DFT results

amorphous In-Zn oxide (In:Zn = 1:3), O atom (neighbours Zn at 1.96 Å (which has 4 O), In at 2.08 Å (5 O), In at 2.15 Å (6 O), Zn at 2.26 Å (4 O)), defect-free, quenched sample 5, 1 eV broadening, energy scale calibrated to ZnO's measured peak | LAK with a full core hole on r²SCAN geometries (remark: such values missed their lab check; a learned potential made the glass) | oxygen K-edge photoabsorption onset (defined by σ reaching 0.25 Mb): 531.46 eV | O K-edge XAS centroid (528–548 eV): 538.05 eV | X-ray absorption peak energy Ep (O K edge, 1st of 3 peaks): 534.0 eV | O K-edge NEXAFS peak energy (2nd peak out of 3): 537.6 eV | O K-edge XAS peak energy E_peak (3rd of 3): 541.1 eV
amorphous multicomponent oxide with In, Ga and Zn cations in a mole ratio of 1:4:1, O atom (neighbours Ga at 1.84 Å (which has 5 O), Ga at 1.89 Å (5 O), Ga at 2.01 Å (6 O)), defect-free quenched configuration #3, spectral broadening 1 eV, measured ZnO peak used as the energy calibration standard | r²SCAN with a full core hole (remark: such values missed their lab check; a learned potential made the glass) | oxygen K-edge photoabsorption onset (defined by σ reaching 0.25 Mb): 532.65 eV | O K-edge XAS centroid (528–548 eV): 538.91 eV | X-ray absorption peak energy Ep (O K edge, 1st of 3 peaks): 535.2 eV | O K-edge NEXAFS peak energy (2nd peak out of 3): 538.1 eV | O K-edge XAS peak energy E_peak (3rd of 3): 539.8 eV
amorphous multicomponent oxide with In, Ga and Zn cations in a mole ratio of 3:2:1, O atom (neighbours Ga at 1.83 Å (which has 4 O), Ga at 1.88 Å (4 O), Ga at 1.92 Å (5 O); 2.4 Å from the defect) at an O vacancy (charge 0; the missing O was bonded to 2 In and 2 Ga; nearest metals In at 1.9 Å, Ga at 2.2 Å, In at 2.3 Å, Ga at 2.4 Å and In at 2.9 Å), broadened by 1 eV, energy scale aligned to the experimental peak of ZnO | r²SCAN with half a core hole (remark: such values missed their lab check; a learned potential made the glass) | oxygen K-edge photoabsorption onset (defined by σ reaching 0.25 Mb): 532.82 eV | O K-edge XAS centroid (528–548 eV): 539.30 eV | X-ray absorption peak energy Ep (O K edge, 1st of 2 peaks): 537.8 eV | O K-edge NEXAFS peak energy (2nd peak out of 2): 541.3 eV
non-crystalline In-Zn oxide of metal composition In:Zn = 1:1, mean spectrum of 8 random O atoms, defect-free quenched configuration #6, spectral broadening 1 eV, measured ZnO peak used as the energy calibration standard | r²SCAN with half a core hole (remark: such values missed their lab check; a learned potential made the glass) | oxygen K-edge photoabsorption onset (defined by σ reaching 0.25 Mb): 531.64 eV | O K-edge XAS centroid (528–548 eV): 538.55 eV | X-ray energy at which the O K-edge absorption has its only peak: 534.0 eV